Crystal; Symmetry; Method; Result
Sr₂AuSi₃; Fmmm, orthorhombic; DFT (r2SCAN); "dNN(Si–Si) 2.36 Å; nearest-neighbour bond length d(Au–Si) 2.46 Å; nearest-neighbour bond length d(Sr–Si) 3.31 Å; nearest-neighbour bond length d(Sr–Au) 3.36 Å"
C₃₀H₂₂Br₈Cd₂N₄O₁₂; P1̄, triclinic; r²SCAN+rVV10; nearest-neighbour bond length d(N–Cd) 2.28 Å
La₅InS₈; I4̄, tetragonal; DFT (r2SCAN); "nearest-neighbour bond length d(La–S) 2.89 Å; nearest-neighbour bond length d(In–S) 3.08 Å"
Rb₃Tl₃HgF₈; R3̄m, rhombohedral; DFT (r2SCAN); "nearest-neighbour bond length d(Hg–F) 2.33 Å; nearest-neighbour bond length d(Rb–F) 2.77 Å; nearest-neighbour bond length d(Tl–F) 2.77 Å"
YMgPd₅Si₂; P4/mmm, tetragonal; DFT (r2SCAN); "dNN(Si–Si) 2.29 Å; nearest-neighbour bond length d(Pd–Si) 2.37 Å; nearest-neighbour bond length d(Y–Pd) 2.90 Å; nearest-neighbour bond length d(Mg–Pd) 3.10 Å"
RbMgInBi₂; I4̄m2, tetragonal; r²SCAN+rVV10; "nearest-neighbour bond length d(In–Bi) 2.99 Å; nearest-neighbour bond length d(Mg–Bi) 2.99 Å; nearest-neighbour bond length d(Rb–Bi) 3.89 Å"
K2LiCrSe4; Fddd; r²SCAN+rVV10; "nearest-neighbour bond length d(Cr–Se) 2.26 Å; nearest-neighbour bond length d(Li–Se) 2.51 Å; nearest-neighbour bond length d(K–Se) 3.36 Å"
YPd₂Zn; P6₃/mmc, hexagonal; DFT (r2SCAN); "nearest-neighbour bond length d(Pd–Zn) 2.62 Å; nearest-neighbour bond length d(Y–Pd) 2.94 Å"
YTaPt₂Sn₂; Pmn2₁, orthorhombic; DFT (r2SCAN); "nearest-neighbour bond length d(Ta–Pt) 2.55 Å; nearest-neighbour bond length d(Pt–Sn) 2.66 Å; nearest-neighbour bond length d(Y–Pt) 2.84 Å"
Hf₂AuZn₆; P3̄m1, trigonal; DFT (r2SCAN); "dNN(Zn–Zn) 2.50 Å; nearest-neighbour bond length d(Au–Zn) 2.55 Å; nearest-neighbour bond length d(Hf–Zn) 2.97 Å"
HgCo(SeCN)₄; I4̄, tetragonal; DFT (r2SCAN); "nearest-neighbour bond length d(C–N) 1.16 Å; nearest-neighbour bond length d(C–Se) 1.79 Å; nearest-neighbour bond length d(Co–N) 1.92 Å; nearest-neighbour bond length d(Hg–Se) 2.71 Å"
TlSnPS₄; Pna2₁, orthorhombic; r²SCAN+rVV10; "nearest-neighbour bond length d(P–S) 2.03 Å; nearest-neighbour bond length d(Sn–S) 2.69 Å; nearest-neighbour bond length d(Tl–S) 3.10 Å"